{"compound": "orthorhombic Ge2N2O", "space_group": "Cmc21", "system": "Au incorporated on the Ge sublattice, 1 in every 12 substituted", "method": "HSE06 hybrid DFT", "theoretical widest gap near the Fermi level [eV]": 1.576, "theoretical gap between filled and empty levels [eV]": 1.562, "net spin moment of the cell [μB]": 1, "largest spin moment on one atom [μB]": 0.367}
{"compound": "monoclinic TaW3S7Se", "space_group": "Cm", "system": "Br incorporated on the S sublattice (site 2 of 7), 1 in every 14 substituted", "method": "optB88-vdW", "remark": "doubtful: the average over energy may be far from the value at the Fermi level itself, and can even change the other way", "density of states within about 0.4 eV of the Fermi level [states/eV per atom]": 0.233}
{"compound": "Pd2Sn", "space_group": "Pnma", "system": "In substituting for Sn, 1 in 8", "method": "DFT-LDA", "remark": "doubtful: it includes the strain energy of another functional's geometry", "substitution energy [eV]": 0.0}
{"compound": "tetragonal Au4Cu3", "space_group": "I4/mmm", "system": "(1 0 0) surface, 7.3 Å thin film", "method": "r²SCAN+SOC", "work function [eV]": 4.7}
{"compound": "tetragonal BaCuAs", "space_group": "I41md", "system": "(1 0 0) surface, 8.8 Å thin film", "method": "PET-OMat-S+D3(BJ) (machine-learned potential)", "surface energy [J/m²]": 1.0}
{"compound": "triclinic Pd9PtAl4", "space_group": "P1", "system": "closely spaced impurity pair", "method": "DFT (PBEsol)", "density of states within about 0.4 eV of the Fermi level [states/eV per atom]": 0.376}
{"compound": "wurtzite indium monobismuthide", "method": "DFT (PBEsol)", "density of states within about 0.2 eV of the Fermi level [states/eV per atom]": 0.053}
{"compound": "orthorhombic Hf3CoGe2", "space_group": "Pnma", "system": "(1 0 0) surface, 15.8 Å thin film", "method": "optB88-vdW", "work function [eV]": 4.0}
{"compound": "orthorhombic ScIn3GaN5", "space_group": "Imm2", "method": "DFT (PBEsol)", "electron effective mass [electron masses]": 0.10}
{"compound": "tetragonal Ir2ZnAl", "space_group": "P4/mmm", "system": "Ag incorporated on the Ir sublattice, 1 in every 16 substituted", "method": "r2SCAN meta-GGA", "density of states within about 0.4 eV of the Fermi level [states/eV per atom]": 0.234}
{"compound": "tetragonal digallium pentatelluride", "space_group": "I4/m", "system": "(1 0 1) surface, 15.4 Å thin film", "method": "DFT (PBEsol)", "surface energy [J/m²]": 0.3}
{"compound": "Y3AlN", "space_group": "Pm-3m", "system": "Ge substituting for Al, 1 in 7", "method": "DFT (PBEsol)", "density of states within about 0.4 eV of the Fermi level [states/eV per atom]": 0.396}
{"compound": "FeBi2", "space_group": "I4/mcm", "method": "HSE06 hybrid DFT", "theoretical band gap [eV]": 0.0}
{"compound": "Ga9TeSe5S3", "space_group": "P3", "system": "far pair", "method": "B1WC", "theoretical widest gap near the Fermi level [eV]": 1.683, "theoretical gap between filled and empty levels [eV]": 1.683}
{"compound": "orthorhombic BaPtNiAl5", "space_group": "Imm2", "system": "(0 1 0) surface, 14.4 Å thin film", "method": "HSE06 hybrid DFT", "density of states within about 0.2 eV of the Fermi level [states/eV per atom]": 0.325}
{"compound": "magnetite (Fe3O4)", "space_group": "Fd-3m", "method": "HSE03", "largest spin moment on one atom [μB]": 4.016, "measured": "ordered moment 3.82 μB (for Fe, A site, polarized neutron diffraction)"}